SnSb (P4/mmm), +1.5% uniaxial strain along [110], other dimensions held
functional: PET-OMAD-S (machine-learned potential)
lowest optical phonon frequency at Γ (imaginary shown as negative): 31.25 cm⁻¹

L10 NiPt
functional: PBEsol
unit-cell edge length a: 2.678 Å
length of lattice vector c: 3.575 Å
density ρ: 16.43 g/cm3
average distance from each atom to its closest neighbor: 2.604 Å